First-principles data

Compound  Symmetry  Theory  ρ_calc [g/cm³]  Mean nearest-neighbor separation [Å]  a-axis lattice constant [Å]  Unit cell dimension c [Å]  Average distance from the Ni site to its 14 nearest neighbors [Å]
NiCo2Fe9  P4/mmm  PBEsol  8.537  2.422  3.976  8.358  2.592